Computed values

Formula  Case  Method  Remark  Energy of the heaped or upright form less the flat-lying form [eV]
6-atom Mg cluster on CH3-terminated Si(111), with one CH3 per top-layer Si atom  prior to any reaction with the substrate  HSE06+D3(BJ)//r2SCAN+rVV10  the same calculation in r2SCAN+rVV10 missed its lab check; a larger cell may hold a lower, longer shape; the heaped form may be barely stable, or a saddle  -0.06
cluster of 6 Pt atoms on Rh(111)  prior to any reaction with the substrate  r2SCAN+rVV10  this method missed its lab check; a larger cell may hold a lower, longer shape; the program warned about an electronic state; the slab's magnetism may be an artefact  1.25
a 2-atom Co cluster on α-cristobalite SiO2(101) with 4.9 single silanols per nm²  unreacted with the surface  r2SCAN+rVV10  this method missed its lab check; may include a change of the surface itself  -0.13
4-atom Sn nanocluster on adsorbate-free beta-Si3N4(0001)  prior to any reaction with the substrate  HSE06+D3(BJ)//r2SCAN+rVV10  the same calculation in r2SCAN+rVV10 missed its lab check; the surface is metastable, as it has a lower form  1.25
adsorbed tungsten cluster of 6 atoms on clean IrO2(110)  prior to any reaction with the substrate  RPBE  the same calculation in r2SCAN+rVV10 missed its lab check; may include a change of the surface itself; a larger cell may hold a lower, longer shape; rests on an intact structure that is metastable against reacting with the surface; the thin slab distorts  -0.74
a 2-atom Mn cluster on Ag(111)  unreacted with the surface  r2SCAN+rVV10  this method missed its lab check; its magnetic state differs between methods  1.42
6-atom Bi cluster on hydroxylated monoclinic HfO2(-111), with 2.3 terminal OH and 2.3 bridging OH per nm²  prior to any reaction with the substrate  DFT (PBEsol)  the same calculation in r2SCAN+rVV10 missed its lab check  -1.73
Pd_6 on O-terminated TiN(111), O filling every site of the next N layer  prior to any reaction with the substrate  DFT (PBEsol)  the same calculation in r2SCAN+rVV10 missed its lab check; an idealized termination  -1.69
a 3-atom Sb cluster on 4H-SiC(0001), with one H on each top Si atom  unreacted with the surface  r2SCAN+rVV10  this method missed its lab check  0.05
a 4-atom Mn cluster on bare TaC(100)  unreacted with the surface  r2SCAN+rVV10  this method missed its lab check  1.81
a 4-atom Co cluster on bare α-MoO3(010)  unreacted with the surface  DFT (PBEsol)  the same calculation in r2SCAN+rVV10 missed its lab check; may include a change of the surface itself; an atom lies within the surface; the flat form isn't level  0.28
a 4-atom In cluster on monolayer 1T-SnS2  unreacted with the surface  HSE06+D3(BJ)//r2SCAN+rVV10  the same calculation in r2SCAN+rVV10 missed its lab check; the program warned about an electronic state  0.28
a 3-atom Nb cluster on bare GaN(10-10)  unreacted with the surface  rev-vdW-DF2  the same calculation in r2SCAN+rVV10 missed its lab check; the flat form isn't level  1.27
a 6-atom Fe cluster on monolayer MoTe2  unreacted with the surface  HSE06+D3(BJ)//r2SCAN+rVV10  the same calculation in r2SCAN+rVV10 missed its lab check; a larger cell may hold a lower, longer shape; the flat form isn't level  0.09
a 4-atom Fe cluster on Pt(111)  unreacted with the surface  r2SCAN+rVV10  this method missed its lab check; includes a change of the slab's own moment  1.14
Mg_4 adsorbed on C54-phase TiSi2(001), clean surface  prior to any reaction with the substrate  DFT (PBEsol)  the same calculation in r2SCAN+rVV10 missed its lab check; rests on an intact structure that is metastable against reacting with the surface; the thin slab distorts; the surface is metastable, as it has a lower form  1.01